Computed values

We ran r2SCAN+SOC on Sr₂Mg(OH)₆ (P2₁/c) and found that its r2SCAN-calculated gap including spin-orbit effects is 5.30 eV. When AgIO3 (Pbca) is calculated with r2SCAN+SOC, the r2SCAN-calculated gap including spin-orbit effects is 2.66 eV. Experimentally, AgIO3 (Pca21) has a band gap of 3.4 eV (approximate value). We ran r2SCAN+SOC on C₈H₄Br₂O₂ (C2/c) and found that its r2SCAN-calculated gap including spin-orbit effects is 3.77 eV. We ran r2SCAN+SOC on CrVO4-type indium orthophosphate (Cmcm) and found that its r2SCAN-calculated gap including spin-orbit effects is 3.31 eV. In the lab, it shows a band gap of 4.5 eV (orthorhombic).